Within PBEsol, half-Heusler ScNiBi in F-43m is found to have a volume of 19.5 Å^3/atom. Within PET-OMat-S (machine-learned potential), GaAl4As5 in R3m (biaxially strained by +1% in the (11-20) plane) is found to have an E_strained − E_unstrained of 2.098 meV/atom and a direction-averaged in-plane stress σ_ip (positive for tension) of 1.396 GPa. Within AM05, BiFeTe3 in Pm-3m (remark: doubtful) is found to have a magnetic moment per atom of 0.54 μB/atom. Within r2SCAN, Co3Au in Pm-3m is found to have a magnetic moment per atom of 1.40 μB/atom. Within PBEsol, GeSi2 in P-3m1 (remark: doubtful: it includes the strain energy of another functional's geometry) is found to have an enthalpy of formation of 0.02 eV atom⁻¹. Ni4AlAs3 in P-6m2 was studied in PBE, where its average DOS within approximately ±0.4 eV of the Fermi level equals 0.520 states/eV per atom. Cu2SiPAs in P4mm was studied in PBE, where its volume equals 16.6 Å^3/atom. Within LDA, AgSbSe2 in P4/mmm is found to have a volume of 22.4 Å^3/atom. Within PBE+D3(BJ), TiPtS4 in P3m1 is found to have an enthalpy of formation of -0.91 eV atom⁻¹. Pb2BiTaO6 in Fm-3m was studied in LDA, where its a-axis length equals 8.414 Å, its ρ equals 10.04 g/cm³ and its average nearest-neighbor distance equals 2.186 Å. Within MACE-MPA-0 (machine-learned potential), CuCr2S2Te2 in Cm is found to have a volume of 20.9 Å^3/atom. Eu2GaAl3 in R-3m (biaxially strained by -0.75% in the (0001) plane) was studied in PBE, where its calculated energy gap equals 0.00 eV.